RPBE//rev-vdW-DF2 predicts that the surface reaction N(CH3)2_ad → CH3NCH2_ad + H_ad on Si-terminated NbSi2(10-12) in the presence of 5.9 coadsorbed N per nm² (surface cell area 1.53 nm²) (remark: the surface itself rearranges; the layer has a lower arrangement that the search missed; the barrier may be too low, as DFT didn't follow the whole path) has an activation barrier from the adsorbed reactant of 1.11 eV.
HSE06 gives Mg on Al's site next to Y on Al's site in wurtzite AlN (space group P63mc) (charge +1, spin 1, about C1 symmetry, nucleus: N with 3 Al at 1.90 to 1.94 Å and 1 Mg at 2.11 Å, 3.09 Å from the atom with the most spin) a principal ¹⁴N hyperfine value (smallest in size) of -7.26 MHz, a principal ¹⁴N hyperfine value (middle in size) of -7.44 MHz, a principal ¹⁴N hyperfine value (largest in size) of 41.2 MHz and a core-polarization part of the isotropic ¹⁴N hyperfine coupling of -16.0 MHz.
r²SCAN+rVV10 gives the band of the skeletal bend at C bonded to three C and Ru (mixed with the C-C stretch of CH2 bonded to two C; skeletal bend at CH bonded to two C and Ru; the lower in wavenumber of 2 such; one mode per cell) at the reacting site after the step Ru(EtCp)2 → C14H17Ru* + H* (Ru(EtCp)2 dissociates at a C-H bond of an ethyl's CH3) on bare (111)-oriented Ir (cell area 1.0 nm²) (remark: such values missed their lab check in r2SCAN+rVV10; the product may have lower forms) a harmonic wavenumber of 607 cm-1 and a harmonic wavenumber with D in place of H of 550 cm-1.
r²SCAN+rVV10 gives the reaction Mg(OiPr)* + F* → Mg vacancy + MgF(OiPr)(g) at a top Mg atom (originally bonded to 5 F) on MgF2(110) (1.58 nm² cell) (remark: not checked against measurements) a desorption energy of the etch product of 6.52 eV.